compound; case; functional; silicon–carbon separation along the bond to the leaving group [angstrom]; imag. freq. (abs. value) [cm⁻¹]; incipient Si–F bond length [angstrom]; angle between the incoming and leaving groups at the reaction center [deg]
first transition state in the aqueous cleavage of the Si-C bond of SiF3-CH3 (a cluster model of a low-k organosilicate) by HF; "1 further explicit water, etchant at 1 mol/L, associative path; at this point: Si-F forms and H transfer"; B3LYP-D4/C-PCM; 1.842; 217; 2.044; 85